Calculated properties

| Crystal | Symmetry | System | Method | Result |
|---|---|---|---|---|
| CrTiNbO₆ | P312 | - | r²SCANh | net magnetic moment 0.00 μB per atom |
| cinnabar HgTe | P3121 | (10-10) surface | r²SCAN | surface energy 0.13 J/m² |
| (B₂P₃H₁₂)(BF₄) | P1 | (101) slab | r²SCAN+rVV10 | surface energy 0.14 J/m² |
| Y₄As₃Se | Pm-3m | spin-orbit: if heavy | phonons alone in r²SCAN, at 300 K | phonon-limited resistivity at 300 K in r2SCAN, with any correction for spin-orbit coupling 19.09 μΩ cm; mean free path of electrons at 300 K in r2SCAN, with any correction for spin-orbit coupling 15.0 nm |